Calculations on a freestanding sheet of Hf2PS2Cl (space group Pm) (1L) with optB86b-vdW (remark: doubtful) yield an ionization energy of 5.5 eV. Calculations on the (110) SnSiO4 surface (space group I4_1/amd) (9.3 Å thin film) with GGA-PBE yield an ionization energy of 7.9 eV. Calculations on the (111) surface of Li2O (space group Fm-3m) (5.3 Å film) with GGA-PBE yield an ionization energy of 3.9 eV. With HSE06@PBE, we obtain for the (11-20) PbSnSeTe surface (space group R3m) (8.8 Å thin film) an ionization energy of 4.8 eV.